rev-vdW-DF2 on r2SCAN+rVV10 geometries predicts that the reaction Zr-O + H2O → Zr-OH + H-O of one molecule with one Zr-O bond in amorphous ZrO2 (at one 2.02 Å bond picked as typical, with the attacked Zr bonded to 7 O, and the leaving O to 3 Zr at angles of 107° and 145° to the bond) (remark: barely checked against measurements; a learned potential made the glass; other bonds change too; probably about 0.2 eV too low, to judge by coupled cluster on molecules; the search is unsure in glasses with a metal; the attacked bond doesn't fully break) has a transition-state energy (relative to the free gas and the empty glass) of 1.53 eV. r2SCAN predicts that an In atom (bonded to 6 O at 2.13 to 2.29 Å) in In₂O₃ in the amorphous phase (quenched sample no. 3, free of defects) (remark: such values missed their lab check, which had only other elements; a learned potential made the glass) has a quadrupole coupling C_Q of ¹¹⁵In of 165 MHz and a field-gradient asymmetry η of 0.86. rev-vdW-DF2 predicts that the reaction Ti(N(CH3)2)2(NH)Cl* → Ti(N(CH3)2)2(HCl)N* on N/Ti-terminated TiN(100) (remark: this method puts whole depositions too far uphill) has a reaction energy (each species adsorbed separately) of 4.96 eV. PBEsol predicts that Th segregated at the Σ9 (221)[11̄0] symmetric tilt grain boundary in fcc Ir (solute coverage of one atom per 0.89 nm²) (remark: the same calculation in r2SCAN missed its lab check) has a segregation energy from a substitutional site in bulk Ir (negative if bound) (most stable site) of -2.29 eV. r2SCAN predicts that diffusion of the W self-interstitial along the (112)[1-10] symmetric tilt grain boundary in C11b WSi2 (remark: not checked against measurements) has a segregation energy from the same defect in bulk WSi2 (negative if bound) of -6.49 eV. r2SCAN+rVV10 gives an unsupported (101) nanosheet comprising 5 cationic layers of t-Hf₀.₅Zr₀.₅O₂ (P42/nmc) (5 H₂O adsorbed on each side of the slab per 45 Å² cell, Hf and Zr on alternating planes, indexed to a 3.6 × 3.6 × 5.2 Å bulk cell) (remark: not checked against measurements; some molecules are loosely bound and turn easily; sensitive to the arrangement of H) a mean cation Bader charge in cation layer 1 (counted from the face with the higher vacuum level) of 2.67 e, a mean cation Bader charge in cation layer 2 (counted from the face with the higher vacuum level) of 2.68 e, a mean cation Bader charge in cation layer 3 (counted from the face with the higher vacuum level) of 2.68 e, a mean cation Bader charge in cation layer 4 (counted from the face with the higher vacuum level) of 2.68 e and a mean cation Bader charge in cation layer 5 (counted from the face with the higher vacuum level) of 2.68 e. PBEsol predicts that an interstitial phosphorus impurity at the Σ3 (111)[11̄0] symmetric tilt grain boundary in body-centered cubic tungsten (boundary area 0.17 nm² per phosphorus atom, laterally clamped tension normal to the boundary at 0 K, bicrystal with 30 sites, least width 4.5 Å, boundary spacing 14 Å, clean bicrystal length as gauge length, tension counted positive) has a normal stress (at 14.25% strain) of 26.2 GPa and a normal stress (at 15% strain) of 20.6 GPa. r2SCAN+rVV10 gives tin-doped tetragonal-phase Hf₀.₅Zr₀.₅O₂ (P42/nmc), doping level 18.8% of cation sites (0 GPa, Hf₁₃Zr₁₃Sn₆O₆₄ quasirandom supercell, single configuration) a density of 8.039 g/cm³ and an effective polar phonon frequency of 169 cm-1. RPBE on rescaled r2SCAN geometries predicts that a F interstitial defect in tantalum carbide (TaC) (#225) (F on the C site with the host atom pushed off it, p(F₂) = 1 bar, assuming no compound formation) (remark: not checked against measurements) has a log10 of the solubility in F atoms per host atom (100 °C) of -44.9, a log10 of the solubility in F atoms per host atom (400 °C) of -26.3 and a log10 of the solubility in F atoms per host atom (800 °C) of -17.6. r2SCAN predicts that a Ga atom (neighbours O at 1.84, 1.84 and 1.94 Å; nearest metal Ga at 3.14 Å; 1.8 Å from the defect) with the most spin in its sphere at an O vacancy (charge +1; the missing O was bonded to 2 In and 1 Ga; nearest metals Ga at 1.8 Å, In at 2.5 Å, In at 2.5 Å, Zn at 2.9 Å and Ga at 3.0 Å) in amorphous multicomponent oxide with In, Ga and Zn cations in a mole ratio of 2:3:1 (remark: a learned potential made the glass; it may ionize in a larger cell; this form is never the stable one in HSE06) has a net s spin on the atom (in its PAW sphere) of 0.131 electrons, a net p spin on the atom (in its PAW sphere) of 0.098 electrons and a net d spin on the atom (in its PAW sphere) of 0.004 electrons. r2SCAN gives a Hf interstitial defect in diamond cubic silicon (#227) (spin state with total moment 2 μB for defect charge +2 and 3 μB for defect charge +1) (remark: the spin is unsure) a mass-weighted displacement ΔQ between the charge states (+2/+1) of 0.92 amu^½ Å and a largest displacement of an atom between the charge states (+2/+1) of 0.06 Å. HSE06 gives H_i near the a-SiO₂/a-InGaZnO₄ interface (within amorphous InGaZnO₄, 4.0 Å off interface 2, attached to 1 O in charge state q = +1, to 1 Ga in charge state q = -1) (remark: one site in one model) a net spin moment (charge state 0) of 1 μB, an intrinsic atomic orbital (IAO) charge of the H atom (charge state 0) of -0.04 e and a largest Hirshfeld spin of one atom, on H (charge state 0) of 0.44 μB. r2SCAN+rVV10//rev-vdW-DF2 predicts that the reaction Ru(cyclo[C(CH(CH3)2)CHCHC(CH2)CHCH])* → Ru* + cyclo[C(CH(CH3)2)CHCHC(CH2)CHCH]* on Ru(0001) (remark: this method puts whole depositions too far uphill) has a reaction energy (each species adsorbed separately) of -0.40 eV. LC-ωPBE-D3(BJ)/SMD//B3LYP-D4 predicts that the aqueous cleavage of the Zn-O bond of Zn(OH)(H2O)2-OSn(OH)3 (a cluster model of an oxide of In, Ga, Zn or Sn, such as IGZO or ITO) by acid hydrolysis with H3O⁺ (3 extra explicit H2O, [etchant] = 1 M, hydrolysis pathway) (remark: this method missed its lab check; a structure keeps a stray imaginary mode; the metal has fewer neighbors than in many solids, so may react far more easily than its film; the metal may hold too few waters; ωB97M-V's barriers on metals are below measured ones; forms with a further bridge, which can be much lower, were left out) has a Gibbs energy barrier at 25 °C (largest rise from the reactants or any minimum reached first) of 34.2 kJ/mol and a log10 of the Eyring rate per bond in s⁻¹ (25 °C, 1 mol/L of etchant) of 6.8. r2SCAN+rVV10 gives the band of the Mo-O stretch of O bonded to Mo (mixed with the twist of NH2 bonded to Al and Mo; bend of NH bonded to three Al; the lower in wavenumber of 2 such; one mode per cell) at the reacting site after the step N-H* + MoO2Cl2 → N-MoO2Cl* + HCl on AlN(101̄0) slab with a single H adsorbed on every top-layer N and a single NH₂ on every top-layer Al (0.9 nm² per periodic cell) (remark: the product may have lower forms) a mean length of the stretching bonds of 1.730 Å, a Cartesian force constant between the bond's two atoms (along the bond) of 39.5 eV/Å² and a share of the named motion in the band of 32 %. r2SCAN gives tetragonal (P42/nmc) Hf0.5Zr0.5O2 with Ca on 3.12% of the cation sites and compensating vacancies on 1.56% of the O sites (clamped to the polar phase's (111) plane at -1% biaxial strain, in its own lowest orientation, one quasi-random Zr16Hf15CaO63 cell) (remark: the same calculation in r2SCAN+rVV10 missed its lab check; the tetragonal cell is distorted, and is tetragonal only on average) a mean static permittivity (at fixed strain) of 32.4, a static permittivity normal to the film (at fixed strain, with its fourfold axis at about 55° to the film's normal) of 30.0, a lowest principal static permittivity (at fixed strain) of 21.8, a middle principal static permittivity (at fixed strain) of 33.1 and a highest principal static permittivity (at fixed strain) of 42.2. r2SCAN+rVV10 gives In (single atom) / free-standing pristine 1L 1H-MoS₂ (remark: not checked against measurements) a barrier to pass through the sheet from where it lands of 6.87 eV. PBE0-D3(BJ)//ωB97X-D3(BJ) gives the gas-phase dissociative electron attachment e⁻ + SnH2I → SnH2 + I⁻ (remark: not checked against measurements) a thermochemical threshold energy at 0 K of -1.11 eV. PBEsol predicts that Ga-substituted wurtzite Al₀.₇₅Sc₀.₂₅N (16.7% cation-site substitution) ((0001) epitaxial film, biaxial strain of +2%, alloy modelled by one Al₂₈Sc₁₂Ga₈N₄₈ SQS, spatially uniform P reversal passing through hexagonal BN-like layers) has a spontaneous polarization (half the charge switched along c) of 105.9 μC/cm². r2SCAN+rVV10 on r2SCAN geometries gives cleavage fracture on (001) planes in titanium aluminide (TiAl) (#123) (L10-ordered, one face Ti-terminated and the other Al-terminated, cut across a 2.03 Å interplanar gap) (remark: not checked against measurements; r2SCAN probably overstates the clean faces' magnetism) a relaxed work of separation (both faces together, in the 1×1 cell) of 4.85 J/m², a rigid work of separation (both faces together, unrelaxed) of 4.95 J/m² and a peak traction (in rigid separation, estimated at r2SCAN's peak opening) of 25.7 GPa. scalar-relativistic r2SCAN gives an isolated system of one neutral argon atom and one neutral lutetium atom (lowest electronic state found, interaction energy divided by the bare nuclear Coulomb repulsion) (remark: not checked against measurements) a screening function (0.3 Å apart) of 0.121, a screening function (0.35 Å apart) of 0.0945, a screening function (0.4 Å apart) of 0.0747, a screening function (0.45 Å apart) of 0.0590, a screening function (0.5 Å apart) of 0.0468 and a screening function (0.6 Å apart) of 0.0306. r2SCAN predicts that a Ga atom (bonded to 4 O; 3.09 Å from the defect) at an O vacancy holding two H (charge +2; as one H on metal and a hydroxyl; the missing O was bonded to 2 Ga and 2 Zn; nearest metals Ga at 1.8 Å, Zn at 2.6 Å, Zn at 2.9 Å, Ga at 3.0 Å and Zn at 3.1 Å) in non-crystalline Ga-Zn oxide of metal composition Ga:Zn = 1:1 (remark: such values missed their lab check; a learned potential made the glass) has a quadrupole coupling C_Q of ⁷¹Ga of -13.6 MHz and a field-gradient asymmetry η of 0.51. transition-state theory on ωB97M(2)//PBE0-D3(BJ) gives the gas-phase reaction La(OEt)3 → La(OH)(OEt)2 + C2H4 (remark: not checked against measurements) a log10 of the high-pressure rate constant in s⁻¹ (200 °C) of -17.1, a log10 of the high-pressure rate constant in s⁻¹ (300 °C) of -11.7 and a log10 of the high-pressure rate constant in s⁻¹ (400 °C) of -7.8. r2SCAN+rVV10//rev-vdW-DF2 predicts that H loss from cyclo[CH₂CH₂CH₂CH₂CH₂CH₂]* to the surface, giving cyclo[CH₂CH₂CH₂CH₂CH₂CH]* + H*, on Mo(111) (remark: the same calculation in rev-vdW-DF2 missed its lab check) has an activation barrier from the adsorbed reactant of 0.59 eV and an energy of the transition state relative to the gas-phase reactant of -0.16 eV.